Simulation summary

Task: estimate the r2SCAN with independent particles and HSE06's gap, where absorption reaches 1 per μm result for LiPa3O8 (Pm-3m) (gap: HSE06, wavelength: 589, thickness: 500) (remark: by direct transitions alone, 0.70 eV above the indirect gap).
Answer: photon energy at which absorption reaches 1 per μm 4.77 eV

Task: estimate the r2SCAN with independent particles and HSE06's gap, where absorption reaches 1 per μm result for KTaMoO₆ (Cc, monoclinic) (gap: HSE06, wavelength: 589, thickness: 500) (remark: by direct transitions alone, 0.23 eV above the indirect gap).
Answer: photon energy at which absorption reaches 1 per μm 4.35 eV

Q: What does r2SCAN with independent particles and HSE06's gap, where absorption reaches 1 per μm give for Ba2CaB2N4 (R-3m) (gap: HSE06, wavelength: 589, thickness: 500) (remark: 0.40 eV above the gap)?
A: The photon energy at which absorption reaches 1 per μm is 3.70 eV.

Task: estimate the r2SCAN+rVV10 with independent particles and HSE06's gap, where absorption reaches 1 per μm result for Mg5Cd3Hf4O16 (C2) (gap: HSE06, wavelength: 589, thickness: 500).
Answer: photon energy at which absorption reaches 1 per μm 4.85 eV

Q: What does r2SCAN with independent particles and HSE06's gap, where absorption reaches 1 per μm give for wurtzite BP (gap: HSE06, wavelength: 589, thickness: 500) (remark: by direct transitions alone, 2.14 eV above the indirect gap)?
A: The photon energy at which absorption reaches 1 per μm is 3.84 eV.

Task: estimate the r2SCAN+rVV10 with independent particles and HSE06's gap, where absorption reaches 1 per μm result for CaFe₄(AsO₄)₂(SO₄)₄ (P1̄, triclinic) (gap: HSE06, wavelength: 589, thickness: 500) (remark: by direct transitions alone, 0.04 eV above the indirect gap).
Answer: photon energy at which absorption reaches 1 per μm 3.81 eV

Task: estimate the r2SCAN with independent particles and HSE06's gap, where absorption reaches 1 per μm result for HfSn3O8 (Pmmm) (gap: HSE06, wavelength: 589, thickness: 500) (remark: 0.73 eV above the gap).
Answer: photon energy at which absorption reaches 1 per μm 3.91 eV

Task: estimate the r2SCAN+rVV10 with independent particles and HSE06's gap, where absorption reaches 1 per μm result for diopside (CaMgSi₂O₆) (C2/c, monoclinic) (gap: HSE06, wavelength: 589, thickness: 500).
Answer: photon energy at which absorption reaches 1 per μm 7.20 eV

Task: estimate the r2SCAN+U with independent particles and HSE06's gap, where absorption reaches 1 per μm result for LiNiVO₄ (P4₁22, tetragonal) (gap: HSE06, wavelength: 589, thickness: 500) (remark: by direct transitions alone, 0.10 eV above the indirect gap).
Answer: photon energy at which absorption reaches 1 per μm 3.91 eV

Q: What does r2SCAN with independent particles and G0W0's gap, where absorption reaches 1 per μm give for TlGa₉(OH)₁₀F₂₀ (P1̄, triclinic) (gap: G0W0, wavelength: 589, thickness: 500) (remark: by direct transitions alone, 0.13 eV above the indirect gap)?
A: The photon energy at which absorption reaches 1 per μm is 6.77 eV.

Task: estimate the r2SCAN with independent particles and HSE06's gap, where absorption reaches 1 per μm result for Ca7Ta16TeO48 (I-42m) (gap: HSE06, wavelength: 589, thickness: 500) (remark: 1.87 eV above the gap).
Answer: photon energy at which absorption reaches 1 per μm 3.77 eV

Q: What does r2SCAN+U with independent particles and HSE06's gap, where absorption reaches 1 per μm give for CoSc₂O₄ (Fd3̄m, cubic) (gap: HSE06, wavelength: 589, thickness: 500)?
A: The photon energy at which absorption reaches 1 per μm is 4.95 eV.

Q: What does r2SCAN with independent particles and HSE06's gap, where absorption reaches 1 per μm give for Y₂₃AgAl₈O₄₈ (P1, triclinic) (gap: HSE06, wavelength: 589, thickness: 500) (remark: by direct transitions alone, 0.03 eV above the indirect gap)?
A: The photon energy at which absorption reaches 1 per μm is 2.17 eV.

Task: estimate the r2SCAN with independent particles and HSE06's gap, where absorption reaches 1 per μm result for B₃AsP₂ (Cmc2₁, orthorhombic) (gap: HSE06, wavelength: 589, thickness: 500) (remark: 1.76 eV above the gap).
Answer: photon energy at which absorption reaches 1 per μm 3.57 eV

Task: estimate the r2SCAN with independent particles and HSE06's gap, where absorption reaches 1 per μm result for ordered Sr₀.₅Ca₀.₅SO₄ (Pmmn, orthorhombic) (gap: HSE06, wavelength: 589, thickness: 500) (remark: 0.99 eV above the gap).
Answer: photon energy at which absorption reaches 1 per μm 8.79 eV

Task: estimate the r2SCAN+U with independent particles and HSE06's gap, where absorption reaches 1 per μm result for ordered CsFeSn₀.₁₂₅Si₁.₈₇₅O₆ (P1, triclinic) (gap: HSE06, wavelength: 589, thickness: 500).
Answer: photon energy at which absorption reaches 1 per μm 4.84 eV